DFT results

Calculations on Y3Cu3SeS5 in P31m, trigonal with HISS yield a calculated E_gap of 2.9 eV.

With GLLB-SC, we obtain for a nanosheet of dibismuth tritelluride (Bi2Te3) a calculated E_gap of 1.9 eV.